DFT results

formula  space group  case  method  remark  result  lab value
KH₂PO₃Se  #8  -  r2SCAN  -  energy of formation -1.61 eV per atom  -
CsBrF₆ (cesium hexafluorobromate(V))  #166  -  PBEsol  -  shear modulus (Hill average) 5.70 GPa; Young's modulus (Hill average) 15.06 GPa; elastic constant C11 26.75 GPa; elastic constant C12 10.86 GPa; elastic constant C13 5.56 GPa  -
SrGeF  R-3m  -  SevenNet-l3i5 (machine-learned potential)  -  volume 21.8 Å³ per atom  -
K₂GaH₅  #123  -  DSH  -  computed smallest direct gap 3.835 eV  -
Sr₂SnZr₃O₉  #123  -  r2SCAN  -  computed smallest direct gap 3.281 eV  -
Cs₂TeCl₄I₂  #87  -  PBEsol  -  bulk modulus 11 GPa  -
InAl₃P₄  #38  -  GLLB-SC  -  computed band gap 2.48 eV  -
K2PbBr6  I4/m  -  LAK  -  volume 33.8 Å³ per atom  -
Sr₃CoZnO₆  #167  AFM, alternating (0001) planes  EV93  -  net moment 0.00 μB per atom  -
Pb₃Ge₂Sn  #119  (001) plane strained biaxially by -2.25%  r2SCAN  -  density of states within about 0.2 eV of the Fermi level 0.244 states/eV per atom; energy relative to the unstrained cell 5.748 meV/atom; mean in-plane stress, positive in tension -1.062 GPa  -
SrTlO₃  #221  keeping the BaTlO₃ lattice  PBEsol  -  bulk modulus 87 GPa  -
Ta₃W₃Ru₂  #71  -  PBEsol  -  computed band gap 0.00 eV  -
A15 Cr₃Ge  -  under uniaxial strain of +1% in the [111] direction  HSE06  -  computed band gap 0.00 eV  unstrained Cr3Ge (A15, Pm-3n): band gap 0 eV (a metal, no gap)
Sn7S5Se2  C2/m  -  SCAN+rVV10  doubtful: it includes the strain energy of another functional's geometry  energy of formation -0.40 eV per atom  -
FePt₂Zn  #47  spiral magnetic structure, 120° turn angle  r2SCAN  -  density of states within about 0.4 eV of the Fermi level 0.566 states/eV per atom; largest spin moment on one atom 3.386 μB; energy relative to the parallel start 157.0 meV per Fe atom  -
H₂V₂O₅  #12  (001) plane strained biaxially by -1.2%  PBEsol  -  net moment 0.22 μB per atom  -
Ca₂ZrSnS₆  #14  (001) plane strained biaxially by +1.6%  r2SCAN  -  lattice constant a 6.690 Å; lattice constant b 7.148 Å; lattice constant c 11.60 Å; density 3.527 g/cm³; mean distance to the nearest neighbour 2.613 Å; shortest distance from Zr to its first shell of neighbours 2.562 Å  -
InGa₂Al₃P₆  #146  -  PBEsol  -  volume 21.1 Å³ per atom  -
Na4HgP2  R-3m  -0.75% uniaxial strain along [0001]  PET-OMat-S+D3(BJ) (machine-learned potential)  -  energy relative to the unstrained cell 0.287 meV/atom; uniaxial stress, positive in tension -0.504 GPa  -
CoCu₄Al₂  #107  -  MACE-MPA-0 (machine-learned potential)  -  volume 12.8 Å³ per atom  -
Ni₄AgPdSn₈  #12  (001) plane strained biaxially by -1%  HSE06  -  density of states within about 0.4 eV of the Fermi level 0.270 states/eV per atom; energy relative to the unstrained cell 2.203 meV/atom; mean in-plane stress, positive in tension -1.830 GPa  -
K₄Na₂SbBi  #187  -  r2SCAN  -  energy of formation -0.56 eV per atom  -
Sr₂Rh₄NiP₃  #115  -  PBEsol  -  volume 16.4 Å³ per atom  -
Pb4S3Se  Pmm2  -  rev-vdW-DF2  doubtful  mean electron mass 0.15 electron masses  -
U4Te3O4  I4/mmm  +4.5% uniaxial strain along [001]  r2SCAN  doubtful  computed band gap 0.00 eV  -
WGe₂ (tungsten digermanide)  #62  -  SCAN  -  reflectance at 589 nm 46.70 %; refractive index at 589 nm 5.023; extinction coefficient at 589 nm 1.192; refractive index at 193 nm 2.160; extinction coefficient at 193 nm 3.736  -
Co₂In₃MnS₈  #166  -  PBEsol  -  energy of formation -0.43 eV per atom  -
PX-phase lead(II) titanate  -  under 10 GPa  PBEsol  -  computed band gap 1.81 eV  -
Fe₂Pd₃Pt₂Ni  #25  -  r2SCAN  -  spin polarisation near the Fermi level -51.76 %; largest spin moment on one atom 3.235 μB  -
cubic perovskite PbSnO3  Pm-3m  -  r2SCAN  -  mean electron mass 0.27 electron masses  -
In₂CoNiBi₂  #160  keeping the In₂CoNiSb₂ lattice  vdW-DF-cx  -  density of states within about 0.2 eV of the Fermi level 0.435 states/eV per atom  -
CClSb  I4mm  at 1.5 GPa  HSE06+D3  -  computed band gap 2.45 eV  -